{"formula": "ScPdSn", "sg": "F-43m, #216", "xc": "PBEsol", "K_0 [GPa]": 105}
{"formula": "Li2BaBi4O12", "sg": "C2/m, #12", "xc": "r2SCAN+rVV10", "K_0 [GPa]": 77}
{"formula": "Fe3NiAl4", "sg": "P4/mmm, #123", "xc": "r2SCAN", "K_0 [GPa]": 127}
{"formula": "ordered AlAs0.25P0.75", "sg": "Pmn21, #31", "xc": "r2SCAN", "K_0 [GPa]": 87}
{"formula": "SrLa2Ga2O7", "sg": "I4/mmm, #139", "xc": "r2SCAN", "K_0 [GPa]": 168}
{"formula": "rock-salt protactinium monocarbide", "xc": "r2SCAN", "K_0 [GPa]": 180}
{"formula": "Ti3Hg2C2", "sg": "R-3m, #166", "xc": "r2SCAN", "K_0 [GPa]": 135}
{"formula": "SrAg2Au4", "sg": "I4/mmm, #139", "xc": "r2SCAN+rVV10", "K_0 [GPa]": 102}
{"formula": "neodymium antimonide", "sg": "Fm-3m, #225", "xc": "r2SCAN+rVV10", "K_0 [GPa]": 62}
{"formula": "Sc17TaMo2TcO36", "sg": "P1, #1", "xc": "r2SCAN", "K_0 [GPa]": 180}
{"formula": "stibioclaudetite (SbAsO3)", "xc": "r2SCAN+D4", "K_0 [GPa]": 22}
{"formula": "Zr3Fe5Al", "sg": "C2/m, #12", "xc": "r2SCAN", "K_0 [GPa]": 125}
{"formula": "MnIn23As7TeSe24", "sg": "Cm, #8", "xc": "r2SCAN+rVV10", "K_0 [GPa]": 32}
{"formula": "RbBaZrNbO6", "sg": "F-43m, #216", "xc": "r2SCAN", "K_0 [GPa]": 158}
{"formula": "LiCuGa2O4", "sg": "P-3m1", "xc": "r2SCAN", "K_0 [GPa]": 151}
{"formula": "gallium(III) telluride", "sg": "Fd-3, #203", "xc": "r2SCAN+rVV10", "K_0 [GPa]": 26}